DFT results

r2SCAN+rVV10 run on clean (110) facet of Mo, 2,2,6,6-tetramethyl-3,5-heptanedione (enol) adsorbed, 1.54 nm² supercell finished: d_min(C_molecule–Mo_surface) = 2.18 Å, d_min(O_molecule–Mo_surface) = 2.10 Å, maximum relative elongation of the molecule's C–O bonds on adsorption = 13 %, total Bader charge of the adsorbed molecule = -1.48 e